Calculated properties

- cubic barium strontium molybdenum oxide BaSrMo2O6(110) slab [Fm-3m, #225]: DFT-r2SCAN work function 3.67 eV
- trigonal potassium fluorotitanate [P-3m1, #164]: r2SCAN+U+rVV10 shear modulus 20 GPa, Young's modulus 52 GPa
- thortveitite-type In2Ge2O7 [C2/m]: PBEsol, harmonic lowest optical phonon at Γ (negative if imaginary) by PBEsol -66 cm⁻¹, highest phonon at Γ without the LO shift by PBEsol 978 cm⁻¹, lowest phonon among the waves that double the cell (negative if imaginary) by PBEsol -75 cm⁻¹, most imaginary phonon (negative, or 0 if there is none) by PBEsol -75 cm⁻¹, top of the phonon spectrum by PBEsol 1020 cm⁻¹
- tetragonal lithium silver oxide LiAgO [I4/mmm, #139]: Boltzmann equation in r2SCAN share of the lattice thermal conductivity that is tunnelling between modes at 300 K by the Boltzmann equation in r2SCAN 4.21 %, ratio of the best direction's lattice thermal conductivity to the worst's at 300 K by the Boltzmann equation in r2SCAN 1.41, lattice thermal conductivity in its worst direction at 300 K by the Boltzmann equation in r2SCAN 5.15 W/(m K), mean width of the phonons, as a share of their frequency, at 300 K by the Boltzmann equation in r2SCAN 3.53 %, mean lattice thermal conductivity in r2SCAN at 300 K 5.85 W/(m K)
- BaTeO4 [P21/c]: DFT-r2SCAN lattice thermal conductivity along a at 300 K by the Boltzmann equation in r2SCAN 1.84 W/(m K), lattice thermal conductivity along b at 300 K by the Boltzmann equation in r2SCAN 2.68 W/(m K), lattice thermal conductivity along c at 300 K by the Boltzmann equation in r2SCAN 1.89 W/(m K), free path beyond which half of the heat is carried at 300 K by the Boltzmann equation in r2SCAN 18.0 nm, mean lattice thermal conductivity with one isotope of each element at 300 K by the Boltzmann equation in r2SCAN 2.13 W/(m K), share of the heat-carrying phonons' scattering that is by four-phonon collisions at 300 K by the Boltzmann equation in r2SCAN 8.9 %
- tetragonal strontium copper arsenide SrCu2As2 [I4/mmm, #139]: DFT-r2SCAN formation energy -0.60 eV per atom
- orthorhombic scandium nickel germanide ScNiGe [Pnma, #62]: r2SCAN+rVV10, from the optical spectrum plasma energy of the free electrons 3.60 eV
- NaTi2(AsO4)3 [R-3c]: DFT-HSE06 calculated band gap 4.41 eV
- YCrO4 [I41/amd]: r2SCAN+U shear modulus 50 GPa, Young's modulus 134 GPa
- HgZn2S3 [Cmc21]: r2SCAN+rVV10 magnetic moment 0.00 μB per atom
- Y3GeTe2 [Immm], (001) surface: r2SCAN+rVV10 surface energy 0.77 J/m²
- orthorhombic CuGaTeSe [I2_12_12_1, #24], temperature: 300: Boltzmann equation in PET-MAD, on a structure that the potential relaxed and DFT didn't share of the lattice thermal conductivity that is tunnelling between modes at 300 K by the Boltzmann equation in a learned potential 1.32 %, share of the heat-carrying phonons' scattering that is by four-phonon collisions at 300 K by the Boltzmann equation in a learned potential 13.8 %, free path beyond which half of the heat is carried at 300 K by the Boltzmann equation in a learned potential 136.0 nm, lattice thermal conductivity along a at 300 K by the Boltzmann equation in a learned potential 7.00 W/(m K), lattice thermal conductivity along b at 300 K by the Boltzmann equation in a learned potential 7.15 W/(m K), lattice thermal conductivity along c at 300 K by the Boltzmann equation in a learned potential 7.37 W/(m K)
- cubic lanthanum thallium carbide La3TlC [Pm-3m, #221]: DFT-r2SCAN formation energy -0.42 eV per atom
- orthorhombic Sr2Sn intermetallic [Pnma, #62]: G0W0 from r2SCAN, with spin-orbit coupling where it matters, at 300 K density-of-states mass of the holes by G0W0 0.73 mₑ
- tetragonal lanthanum oxyfluoride [P4/nmm, #129]: r2SCAN with independent particles and HSE06's gap, where absorption reaches 1 per μm (remark: by direct transitions alone, 0.27 eV above the indirect gap) photon energy at which absorption reaches 1 per μm 6.64 eV
- RuTaO4 [I41md]: DFT-r2SCAN formation energy -2.22 eV per atom
- orthorhombic Ga4SbP3(100) slab [Amm2, #38]: r2SCAN+rVV10 surface energy 0.82 J/m²
- hexagonal ScZnIn intermetallic [P6_3mc, #186]: DFT-r2SCAN formation energy -0.48 eV per atom
- Tm4NiIn [F-43m]: DFT-r2SCAN (remark: 4f levels left out) calculated band gap 0.00 eV
- tetragonal calcium palladium aluminum silicide CaPdAlSi2 [I-4m2, #119]: r2SCAN with the coupling to phonons Sommerfeld coefficient γ in r2SCAN, with any correction for spin-orbit coupling 3.20 mJ/(mol K²)
- hexagonal hafnium chromium boride HfCrB4 [P6/mmm, #191]: DFT-r2SCAN density 8.53 g/cm³, energy above competing phases 35 meV/atom, cohesive energy 6.44 eV/atom, states at Fermi level 0.20 per eV per atom
- trigonal RaAg2MnV2O8 [P-3, #147]: r2SCAN+U (remark: without scattering by spins) lattice thermal conductivity along a at 300 K by the Boltzmann equation in r2SCAN+U 0.94 W/(m K), lattice thermal conductivity along b at 300 K by the Boltzmann equation in r2SCAN+U 0.94 W/(m K), lattice thermal conductivity along c at 300 K by the Boltzmann equation in r2SCAN+U 0.83 W/(m K), lattice thermal conductivity in its best direction at 300 K by the Boltzmann equation in r2SCAN+U 0.94 W/(m K), mean lattice thermal conductivity with one isotope of each element at 300 K by the Boltzmann equation in r2SCAN+U 0.91 W/(m K)
- tetragonal dichromium boride(111) slab [I4/mcm, #140], NM calculation: DFT-r2SCAN surface energy 3.92 J/m²
- orthorhombic scandium copper silicide Sc3CuSi2 [Pnma, #62]: r2SCAN+rVV10, from the optical spectrum plasma energy of the free electrons 1.88 eV
- trigonal indium zirconium fluoride In2ZrF6 [P-3m1, #164]: a learned potential, harmonic, on a structure that the potential relaxed and DFT didn't lowest optical phonon at Γ (negative if imaginary) by a learned potential -10 cm⁻¹, highest phonon at Γ without the LO shift by a learned potential 616 cm⁻¹, lowest phonon among the waves that double the cell (negative if imaginary) by a learned potential -17 cm⁻¹, top of the phonon spectrum by a learned potential 623 cm⁻¹
- orthorhombic Sc4P3Se [Cmmm, #65]: DFT-r2SCAN density 3.82 g/cm³, energy above competing phases 8 meV/atom, cohesive energy 5.39 eV/atom, states at Fermi level 0.22 per eV per atom
- Ni3Mo2O8(TeO3) [C2/m]: r2SCAN+U shear modulus 53 GPa, Young's modulus 136 GPa
- VB2O4 [C2/c]: r2SCAN+U density 4.04 g/cm³, energy above competing phases -21 meV/atom
- triclinic Sr2La2MgZr3O12(110) slab [P1, #1]: DFT-r2SCAN surface energy 1.25 J/m²
- trigonal Lu2Pd3Ga intermetallic [P-3m1, #164]: r2SCAN, from the Fermi surface mean plasma frequency 5.12 eV
- tetragonal SrCuSeF [P4/nmm, #129]: DFT-r2SCAN bulk modulus 66 GPa
- tetragonal scandium zirconium nitride Sc4ZrN4 [I4/m, #87]: DFT-r2SCAN shear modulus 125 GPa, Young's modulus 303 GPa